{"compound": "Mn3 O4", "space_group": "I4₁/amd", "method": "r2SCAN+U", "lead of the lowest order, collinear or not, over parallel spins [meV per magnetic atom]": 44}
{"compound": "Co2 Ge2 La1", "space_group": "I4/mmm", "method": "DFT-r2SCAN", "lead of the lowest order, collinear or not, over parallel spins [meV per magnetic atom]": 25}